Calculated properties

At the rev-vdW-DF2 level, CCCH(O)O* dissociation to CCCHO* + O* at the (100) surface of iridium (remark: not checked against measurements) shows a reaction energy (each species adsorbed separately) of -0.79 eV. According to transition-state theory with Eckart tunneling on r²SCAN-D4//ωB97X-D3(BJ), the gas-phase abstraction Sc(Me-amd)3 + OH → Sc(CH3NC(CH2)NCH3)(Me-amd)2 + H2O (Me-amd: N,N'-dimethylacetamidinate) (remark: not checked against measurements; overstated, as the saddle lies below the reactants) has a log10 of the rate constant in cm³ molecule⁻¹ s⁻¹ (100 °C, high-pressure limit) of -9.3, a log10 of the rate constant in cm³ molecule⁻¹ s⁻¹ (200 °C, high-pressure limit) of -9.8, a log10 of the rate constant in cm³ molecule⁻¹ s⁻¹ (300 °C, high-pressure limit) of -10.4 and a log10 of the rate constant in cm³ molecule⁻¹ s⁻¹ (400 °C, high-pressure limit) of -10.8. At the harmonic transition-state theory on r²SCAN+rVV10//rev-vdW-DF2 level, the reaction ZrCp2Cl2* → ZrCp2Cl* + Cl* on Al-terminated D023-ZrAl3(110) (remark: the same calculation in rev-vdW-DF2 missed its lab check on barriers; the barrier may be too low, as DFT didn't follow the whole path) shows a log10 of the forward rate constant in s⁻¹ (200 °C) of 7.2, a log10 of the forward rate constant in s⁻¹ (300 °C) of 8.0, a log10 of the forward rate constant in s⁻¹ (400 °C) of 8.6, a log10 of the backward rate constant in s⁻¹ (300 °C, per site at unit coverages) of 3.9 and a log10 of the reaction probability per collision from the gas (300 °C) of -0.7. According to r²SCAN, interstitial Be at the Ga core of the 90° Shockley partial in GaAs [F-43m] (Burgers vector 1/6⟨112⟩, line along ⟨110⟩, glide plane (111), core structure: glide set, with the double-period reconstruction, one defect per 16.0 Å of line) (remark: not checked against measurements; includes the potential of a charged line, which depends on the cell) has a transition level above the bulk valence band (+2/0, at the core) of 0.63 eV. At the HSE06 on r²SCAN+rVV10 geometries level, antipolar o-Hf<sub>0.5</sub>Zr<sub>0.5</sub>O<sub>2</sub> (Pbca) doped with 3.12 cat.% Y and with F on 1.56% of the anion sites (zero external stress, random alloy modelled by one Zr<sub>16</sub>Hf<sub>15</sub>YO<sub>63</sub>F SQS) (remark: not checked against measurements) shows an energy relative to the polar Pca21 phase of -8.8 meV per formula unit. At the r²SCAN+rVV10 level, the band of the symmetric C-H stretch of CH3 bonded to Si (2 modes per cell) at the reacting site after the step O-H* + SiMe3(NC4H8) → O-SiMe2(NC4H8)* + CH4 on hydroxylated α-cristobalite SiO<sub>2</sub>(101) (single silanols, 4.9 OH/nm²) (computational cell 1.6 nm² in area) (remark: the product may have lower forms) shows a mean length of the stretching bonds of 1.094 Å and a Cartesian force constant between the bond's two atoms (along the bond) of 30.1 eV/Å². According to LAK with a full core hole on r²SCAN geometries, an O atom (of a hydroxyl; neighbours Ga at 1.85 Å (which has 4 O), Ga at 1.99 Å (5 O); H at 0.982 Å; 0.98 Å from the defect) at interstitial H (charge +1; as a hydroxyl; nearest metals Ga at 2.3 Å, Zn at 2.5 Å, Zn at 2.6 Å, Ga at 2.6 Å and Zn at 2.8 Å) in amorphous InGaZnO4 (cooled at 270 K/ps) (remark: such values missed their lab check; a learned potential made the glass; includes a lasting rearrangement of the glass) has a shift of the onset of the O K-edge absorption (relative to the same atom without the defect) of 2.03 eV and a shift of the centroid of the O K-edge absorption (relative to the same atom without the defect) of 0.86 eV. According to optB88-vdW//rev-vdW-DF2, the surface reaction (CH<sub>3</sub>)<sub>3</sub>CNH<sub>2</sub>_ads → CH<sub>3</sub>C(CH<sub>2</sub>)(CH<sub>3</sub>)NH<sub>2</sub>_ads + H_ads on Ru(0001) with 11.8 × 10¹⁴ cm⁻² of preadsorbed F (slab area 1.02 × 10⁻¹⁴ cm² per cell) (remark: the same calculation in rev-vdW-DF2 missed its lab check on clean surfaces' barriers; the barrier may be too high, as the path starts above the reactants' lowest state; any barrier to entering the layer is left out) has an energy of the transition state relative to the gas-phase reactant of -0.53 eV.